fcc Ar by HSE => calculated band-gap energy 10.41 eV; vs experimental value: band gap = 14.19 eV (fcc)
Fr2TeBr4Cl2 (I4/mmm) by r2SCAN+rVV10 => calculated band-gap energy 2.23 eV
triclinic NaAt·2H2O (P-1, No. 2) by r2SCAN+rVV10 => calculated band-gap energy 3.46 eV
MnAm6Si2S14 (P3) by HSE => calculated band-gap energy 0.76 eV
monoclinic ordered Na1.5Li0.5PaS3 (C2/m, No. 12) by HSE => calculated band-gap energy 2.17 eV
triclinic MnBr2F8 (P-1, No. 2) by HSE => calculated band-gap energy 2.00 eV
rhombohedral Mg2InSbO6 (R3, No. 146) by GW (G0W0 from r2SCAN) => calculated band-gap energy 4.79 eV
hexagonal RbK4AuP2 (P6_3/mmc, No. 194) by HSE => calculated band-gap energy 1.21 eV